| Compound | Functional | Shortest adsorbate-to-substrate O–Cu bond distance [angstrom] | Shortest adsorbate-to-substrate C–Cu bond distance [angstrom] | O–C bond length in the adsorbate [angstrom] | Maximum C-C bond length within the adsorbate [angstrom] |
|---|---|---|---|---|---|
| cyclo-C(O)CH₂CHCHCHCHCH₂CH_ads at the Cu(111) surface | rev-vdW-DF2 | 2.09 | 2.19 | 1.31 | 1.51 |